Simulation summary

Crystal; Space group; Method; Result
C₁₂H₁₂O₆P₂Pb; C2/c; r2SCAN+rVV10; "electron effective mass along b 4.1 m_0; electron effective mass in a direction tilted 2 degrees from the perpendicular to the ab plane 13 m_0; conduction-band effective mass at 2° from the a axis 38 m_0"
Bi₄PtRh₃; P2/m; DFT-r2SCAN; "real part of the dielectric constant at a wavelength of 633 nm -8.5; imaginary dielectric function ε_2(633 nm) 15"
Rb2VBr4Cl2; I4/mmm; DFT-HSE06; largest absolute integrated magnetization in any V atomic sphere 0.96 μ_B
Co₅Pt; Amm2; DFT-r2SCAN; net spin moment 1.60 μB/atom
Cl₆Sn₂Tl; C2/m; r2SCAN+rVV10; "reflectance trough wavelength 460 nm; reflectance R(λ_dip) 9 %"
KO₃PtSr; C2/m; DFT-HSE06; "largest absolute integrated magnetization in any Pt atomic sphere 0.42 μ_B; largest absolute integrated magnetization in any O atomic sphere 0.26 μ_B"
Hf₂InNSc; P4/mmm; DFT-r2SCAN; "plasma energy ħω_p 3.82 eV; root-mean-square Fermi velocity 3.96 ×10⁵ m/s; ρλ 13.9 ×10⁻¹⁶ Ω m²; minimum plasma energy ħω_p 3.58 eV; maximum Drude plasma frequency 4.24 eV; electrical resistivity times electron mean free path (ρ·λ) for transport along the best axis 11.6 ×10⁻¹⁶ Ω m²"
Br₆KNaU; P3̄1c; r2SCAN+U; m_n* parallel to the (001) plane 29 m_0
Bi3Mn2O7; Cm; r2SCAN+U; "average Bader volume of Bi 20.3 Å³; average Bader volume of Mn 9.1 Å³; average Bader volume of O 13.1 Å³"
MnNpO₆Sr₂; P2₁/c; DFT-HSE06; "largest absolute integrated magnetization in any Mn atomic sphere 4.13 μ_B; largest absolute integrated magnetization in any Np atomic sphere 1.28 μ_B"
AuCu₄Y₅; P4/mmm; DFT-r2SCAN; E_f -0.36 eV per atom
AlCa₃Mg₂; Cmmm; DFT-r2SCAN; "unscreened plasma energy of the conduction electrons 4.01 eV; smallest principal value of unscreened ħω_p 3.80 eV; lowest plasmon excitation energy 10.54 eV; plasmonic FOM (−Re ε/Im ε) at 633 nm 0.48; total solar absorptance of an opaque surface 33 %; visible light transmittance of a 10 nm film 36 %"